Within r²SCAN, Hf4C3N (No. 166) is found to have an absorptive part of the interband relative permittivity at 0.5 eV of 24, an absorptive part of the interband relative permittivity at 0.75 eV of 22, an absorptive part of the interband relative permittivity at 1 eV of 10, an absorptive part of the interband relative permittivity at 1.25 eV of 6.8, an absorptive part of the interband relative permittivity at 1.5 eV of 7.8 and an absorptive part of the interband relative permittivity at 2 eV of 5.8.

Within r2SCAN+rVV10, In5Te3 (Cmcm) is found to have a maximum ρλ over the transport axes of 54.6 ×10⁻¹⁶ Ω m².

In5AgTi4 (No. 123) was studied in r²SCAN, where its magnetic moment equals 0.00 Bohr magnetons per atom.

Within r²SCAN, PdFe4Ni4S8 (No. 216) is found to have a Ni–S nearest-neighbor distance of 2.18 Å, a Fe–S nearest-neighbor distance of 2.24 Å and a Pd–S nearest-neighbor distance of 2.54 Å.